* Ru2NbAl (Fm-3m), r2SCAN structure: LAK + Boltzmann transport with a constant mean free path (remark: the same calculation in r2SCAN missed its lab check; its Fermi surface is small, so slight doping could change this greatly; it has a gap, or nearly one, in some functional, so may be no metal) normal Hall coefficient at 295 K (low field, negative for n-type conduction) -93.9 ×10⁻¹⁰ m³/C
* Zr5RuSb3 (No. 193), r²SCAN geometry: PBEsol + Boltzmann transport with a constant mean free path (remark: the same calculation in r2SCAN missed its lab check; the mean Hall coefficient's sign depends on the scattering that is assumed) 295 K ordinary Hall coeff. (low field, B along a, − for electrons, + for holes) 1.93 ×10⁻¹⁰ m³/C, RH (ordinary, B → 0, B ∥ c, T = 295 K, negative if electron-like) -2.28 ×10⁻¹⁰ m³/C, direction-averaged ordinary low-field Hall coefficient RH at 295 K (negative for electrons) 0.527 ×10⁻¹⁰ m³/C
* YAgSb2 (No. 129), r²SCAN geometry: LAK + Boltzmann transport with a constant mean free path (remark: the same calculation in r2SCAN missed its lab check; a component's sign depends on the scattering that is assumed; may not be converged; so anisotropic that a polycrystal's value can lie far from the mean) 295 K ordinary Hall coeff. (low field, B along a, − for electrons, + for holes) -3.31 ×10⁻¹⁰ m³/C, RH (ordinary, B → 0, B ∥ c, T = 295 K, negative if electron-like) 1.27 ×10⁻¹⁰ m³/C, direction-averaged ordinary low-field Hall coefficient RH at 295 K (negative for electrons) -1.78 ×10⁻¹⁰ m³/C
* LaRu4B4 (No. 86), r²SCAN geometry: r2SCAN+SOC + Boltzmann transport with a constant relaxation time (remark: the same calculation in r2SCAN missed its lab check on Hall coefficients for a constant mean free path) 295 K ordinary Hall coeff. (low field, B along a, − for electrons, + for holes) 10.1 ×10⁻¹⁰ m³/C, RH (ordinary, B → 0, B ∥ c, T = 295 K, negative if electron-like) 2.07 ×10⁻¹⁰ m³/C, direction-averaged ordinary low-field Hall coefficient RH at 295 K (negative for electrons) 7.41 ×10⁻¹⁰ m³/C
* Heusler Cu2HfAl (No. 225), r²SCAN geometry: r2SCAN + Boltzmann transport with a constant mean free path (remark: this method missed its lab check) normal Hall coefficient at 295 K (low field, negative for n-type conduction) -2.24 ×10⁻¹⁰ m³/C
* 1T-IrTe2, r²SCAN geometry: r2SCAN + Boltzmann transport with a constant mean free path (remark: this method missed its lab check; without dispersion, so weakly bound layers or chains may lie too far apart; the mean Hall coefficient's sign depends on the scattering that is assumed) 295 K ordinary Hall coeff. (low field, B along a, − for electrons, + for holes) 2.11 ×10⁻¹⁰ m³/C, RH (ordinary, B → 0, B ∥ c, T = 295 K, negative if electron-like) 3.91 ×10⁻¹⁰ m³/C, direction-averaged ordinary low-field Hall coefficient RH at 295 K (negative for electrons) 2.71 ×10⁻¹⁰ m³/C
* hcp Hf (No. 194): r2SCAN + Boltzmann transport with electron-phonon scattering (remark: this method missed its lab check on Hall coefficients for a constant mean free path) 295 K ordinary Hall coeff. (low field, B along a, − for electrons, + for holes) -2.24 ×10⁻¹⁰ m³/C, RH (ordinary, B → 0, B ∥ c, T = 295 K, negative if electron-like) 0.186 ×10⁻¹⁰ m³/C, direction-averaged ordinary low-field Hall coefficient RH at 295 K (negative for electrons) -1.43 ×10⁻¹⁰ m³/C, lattice-scattering-limited Hall mobility at 295 K based on averages over directions 5.3 cm² V⁻¹ s⁻¹
* Zr5Sn3B (P63/mcm), r2SCAN structure: PBEsol + Boltzmann transport with a constant mean free path (remark: the same calculation in r2SCAN missed its lab check; the mean Hall coefficient's sign depends on the scattering that is assumed; so anisotropic that a polycrystal's value can lie far from the mean) 295 K ordinary Hall coeff. (low field, B along a, − for electrons, + for holes) -1.57 ×10⁻¹⁰ m³/C, RH (ordinary, B → 0, B ∥ c, T = 295 K, negative if electron-like) -3.80 ×10⁻¹⁰ m³/C, direction-averaged ordinary low-field Hall coefficient RH at 295 K (negative for electrons) -2.31 ×10⁻¹⁰ m³/C
* AuCd-type MoIr, at the r2SCAN equilibrium geometry, lattice constants ordered b < a < c: PBEsol + Boltzmann transport with a constant relaxation time (remark: the same calculation in r2SCAN missed its lab check on Hall coefficients for a constant mean free path) 295 K ordinary Hall coeff. (low field, B along a, − for electrons, + for holes) 2.16 ×10⁻¹⁰ m³/C, low-field ordinary Hall constant at 295 K for a field applied along the b direction (positive if hole-like) 2.74 ×10⁻¹⁰ m³/C, RH (ordinary, B → 0, B ∥ c, T = 295 K, negative if electron-like) 1.30 ×10⁻¹⁰ m³/C, direction-averaged ordinary low-field Hall coefficient RH at 295 K (negative for electrons) 2.07 ×10⁻¹⁰ m³/C
* LaGa2 (No. 191), r²SCAN geometry: HSE06 + Boltzmann transport with a constant mean free path (remark: the same calculation in r2SCAN missed its lab check; the lattice has imaginary phonons at 295 K in one or more functionals; a component's sign depends on the scattering that is assumed) 295 K ordinary Hall coeff. (low field, B along a, − for electrons, + for holes) 0.454 ×10⁻¹⁰ m³/C, RH (ordinary, B → 0, B ∥ c, T = 295 K, negative if electron-like) -0.454 ×10⁻¹⁰ m³/C, direction-averaged ordinary low-field Hall coefficient RH at 295 K (negative for electrons) 0.152 ×10⁻¹⁰ m³/C
* Mg5Ga2 (Ibam), r2SCAN structure, axes c < a < b: PBEsol + Boltzmann transport with a constant mean free path (remark: the same calculation in r2SCAN missed its lab check; the mean Hall coefficient's sign depends on the scattering that is assumed) 295 K ordinary Hall coeff. (low field, B along a, − for electrons, + for holes) -0.764 ×10⁻¹⁰ m³/C, low-field ordinary Hall constant at 295 K for a field applied along the b direction (positive if hole-like) -0.414 ×10⁻¹⁰ m³/C, RH (ordinary, B → 0, B ∥ c, T = 295 K, negative if electron-like) 0.735 ×10⁻¹⁰ m³/C, direction-averaged ordinary low-field Hall coefficient RH at 295 K (negative for electrons) -0.148 ×10⁻¹⁰ m³/C
* Chevrel phase LiMo6S8, r²SCAN geometry: r2SCAN+SOC + Boltzmann transport with a constant mean free path (remark: the same calculation in r2SCAN missed its lab check) 295 K ordinary Hall coeff. (low field, B along a, − for electrons, + for holes) 0.628 ×10⁻¹⁰ m³/C, RH (ordinary, B → 0, B ∥ c, T = 295 K, negative if electron-like) 0.706 ×10⁻¹⁰ m³/C, direction-averaged ordinary low-field Hall coefficient RH at 295 K (negative for electrons) 0.654 ×10⁻¹⁰ m³/C
* HgTl (No. 221), r²SCAN geometry: r2SCAN+SOC + Boltzmann transport with a constant mean free path (remark: the same calculation in r2SCAN missed its lab check) normal Hall coefficient at 295 K (low field, negative for n-type conduction) -2.54 ×10⁻¹⁰ m³/C
* Ca3Tl5 (No. 63), at the r2SCAN equilibrium geometry, lattice constants ordered b < a < c: HSE06 + Boltzmann transport with a constant relaxation time (remark: the same calculation in r2SCAN missed its lab check on Hall coefficients for a constant mean free path; a component's sign depends on the scattering that is assumed) 295 K ordinary Hall coeff. (low field, B along a, − for electrons, + for holes) -5.53 ×10⁻¹⁰ m³/C, low-field ordinary Hall constant at 295 K for a field applied along the b direction (positive if hole-like) 3.77 ×10⁻¹⁰ m³/C, RH (ordinary, B → 0, B ∥ c, T = 295 K, negative if electron-like) -2.54 ×10⁻¹⁰ m³/C, direction-averaged ordinary low-field Hall coefficient RH at 295 K (negative for electrons) -1.43 ×10⁻¹⁰ m³/C
* La5Ru2 (No. 15), relaxed using the r2SCAN functional, b the shortest axis and a the longest: PBEsol + Boltzmann transport with a constant mean free path (remark: the same calculation in r2SCAN missed its lab check) direction-averaged ordinary low-field Hall coefficient RH at 295 K (negative for electrons) -1.42 ×10⁻¹⁰ m³/C
* L12 Ni3Sn (Pm-3m): RPBE + Boltzmann transport with electron-phonon scattering (remark: the same calculation in r2SCAN missed its lab check on Hall coefficients for a constant mean free path) normal Hall coefficient at 295 K (low field, negative for n-type conduction) -31.6 ×10⁻¹⁰ m³/C, μ_Hall (T = 295 K, e-ph scattering only) 83 cm² V⁻¹ s⁻¹